Computed values

r2SCAN+rVV10 gives a-Sr0.49Ti0.44Ta0.07Ox (remark: a learned potential made the glass) a density of 4.526 g/cm³, a Young's modulus of 73.5 GPa, a mean coordination of the cations of 6.15, a mean bond length of 2.302 Å and a formation energy of -3.35 eV/atom.
a learned potential predicts that a-Al-Si-O-N (cation ratio Al:Si = 60:40, N/(N+O) = 0.17) has a density of 2.763 g/cm³, a number density of 82.19 atoms/nm³ and a mean coordination of the cations of 4.211.
r2SCAN+rVV10 predicts that a-Ti0.5Ge0.41Ta0.09Ox (remark: a learned potential made the glass) has a density of 4.333 g/cm³, a Young's modulus of 86.1 GPa, a mean coordination of the cations of 4.88, a mean bond length of 1.858 Å and a formation energy of -2.62 eV/atom.
r2SCAN+rVV10 gives a-SiBOx (Si:B = 90:10) (remark: a learned potential made the glass) a density of 2.159 g/cm³, a Young's modulus of 58.9 GPa, a mean coordination of the cations of 3.91, a mean bond length of 1.602 Å and a formation energy of -2.92 eV/atom.
r2SCAN+rVV10 predicts that a-Ge–Sb–Te–S (14 at.% Ge, 19 at.% Sb, 36 at.% Te and 31 at.% S) (remark: a learned potential made the glass) has a density of 4.669 g/cm³, a Young's modulus of 19.4 GPa, a mean coordination of 2.56, a mean bond length of 2.569 Å and a formation energy of -0.104 eV/atom.
DFT-r2SCAN gives amorphous Fe49Co36Hf15 (remark: a learned potential made the glass) a density of 9.684 g/cm³, a mean coordination of 12.6, a mean bond length of 2.640 Å and a formation energy of -0.0136 eV/atom.
r2SCAN+rVV10 gives amorphous Ge26Si23Te51 (remark: a learned potential made the glass) a density of 4.750 g/cm³, a Young's modulus of 26.1 GPa, a mean coordination of 2.97, a mean bond length of 2.582 Å and a formation energy of 0.0627 eV/atom.
r2SCAN+rVV10 gives a-Al-Hf-O-N (cation ratio Al:Hf = 80:20, N/(N+O) = 0.37) (remark: a learned potential made the glass) a density of 4.906 g/cm³, a Young's modulus of 186 GPa, a mean coordination of the cations of 4.63, a mean bond length of 1.913 Å and a formation energy of -2.56 eV/atom.